## orthorhombic Co5Ge3 (Cmmm), +2.4% biaxial strain in the (010) plane
PBEsol+DMFT results
theoretical band gap: 0.00 eV

## monoclinic C6H3Cl3 (C2/c)
DFT-LDA results
theoretical band gap: 3.62 eV

## tetragonal BaZnBiSb (I4/mmm)
M06-SX results
theoretical band gap: 0.00 eV

## orthorhombic IrCo6Ti5 (Cmmm), on the lattice of IrCo6Ni5
HSE results
theoretical band gap: 0.00 eV

## triclinic C7H5NS5 (P-1), -1.5% uniaxial strain along [100]
HSE06+D3(BJ) results
theoretical band gap: 1.71 eV

## tetragonal Ca2ZrS2Se2 (I4/mmm), at 2 GPa
HSE results
theoretical band gap: 0.47 eV

## In2Al2PAs3 (Cmmm)
HSE results
theoretical band gap: 0.00 eV

## GaB4As3PSb (P1), -2% biaxial strain in the (100) plane
TM results
theoretical band gap: 0.70 eV

## Ru2P2SeS (P-1), P-1 order with 36% unlike pairs
HSE results
theoretical band gap: 1.10 eV

## calcite-type gallium orthoborate, on the lattice of IrBO3
MGGAC results
theoretical band gap: 4.55 eV

## triclinic C16H11ClO (P1)
GW (G₀W₀@r²SCAN) results
theoretical band gap: 4.16 eV

## tetragonal Ga2GeTe4 (I-4m2), on the lattice of Sc2GeTe4
GGA-PBEsol results
theoretical band gap: 0.00 eV

## tetragonal NbIr (P4/mmm), -1.6% biaxial strain in the (100) plane
PBEsol+DMFT results
theoretical band gap: 0.00 eV
experiment: unstrained NbIr (phase not stated): band gap = 0 eV (a metal, no gap)

## rhombohedral SrBi2SnO6 (R3), -1.6% biaxial strain in the (10-10) plane
r²SCAN results
remark: doubtful: the cells may differ in a second way, such as a distortion that only some of them made, so their differences needn't come from the stated change
theoretical band gap: 3.32 eV

## orthorhombic Ba2Sr2Se3Te (Pmmm), -1% biaxial strain in the (001) plane
sX-LDA results
theoretical band gap: 2.14 eV

## hexagonal CoZn2Ge (P63/mmc)
GGA-PBEsol results
theoretical band gap: 0.00 eV